{"compound": "PbCdZn2Se4", "space_group": "I-4, #82", "method": "GGA-PBEsol", "elastic stiffness coefficient c13 [GPa]": 45.21, "elastic stiffness coefficient c33 [GPa]": 54.63, "elastic stiffness coefficient c44 [GPa]": 7.55, "Poisson's ratio (Hill)": 0.427, "longitudinal wave velocity of the polycrystalline aggregate [km/s]": 3.244, "transverse elastic wave velocity in the polycrystal [km/s]": 1.161}
{"compound": "Mg3N2", "space_group": "P63/mmc, #194", "system": "(10-10) surface, slab thickness = 12.0 Å", "method": "vdW-DF-cx", "remark": "doubtful: it includes the strain energy of another functional's geometry", "surface energy per unit area [J m-2]": 1.50}
{"compound": "Mg2Pd2Ga3", "space_group": "C2/m", "system": "(001) surface, 6.2 Å film", "method": "HSE", "calculated VBM–CBM gap [eV]": 0.00}
{"compound": "K3Sb2", "space_group": "C2/c, #15", "system": "(110) surface, slab thickness = 12.9 Å", "method": "vdW-DF3-opt2", "electronic DOS in a window of about ±0.2 eV centered on the Fermi energy [states/eV per atom]": 0.743}
{"compound": "RhNi", "space_group": "I41/amd, #141", "method": "GGA-PBEsol", "electronic DOS in a window of about ±0.4 eV centered on the Fermi energy [states/eV per atom]": 1.624}
{"compound": "Sc5IrNi4", "space_group": "P4/mmm, #123", "system": "(110) surface, slab thickness = 4.4 Å", "method": "HSE", "remark": "doubtful", "electronic DOS in a window of about ±0.2 eV centered on the Fermi energy [states/eV per atom]": 0.567}
{"compound": "BaFe2Se4", "space_group": "I4/m", "system": "(100) surface, 11.5 Å film", "method": "LDA", "remark": "doubtful: it includes the strain energy of another functional's geometry", "surface energy per unit area [J m-2]": 0.80}
{"compound": "Hf2ZnN", "space_group": "R-3m, #166", "system": "(11-20) surface, slab thickness = 6.4 Å", "method": "GGA-PBEsol", "surface energy per unit area [J m-2]": 2.20}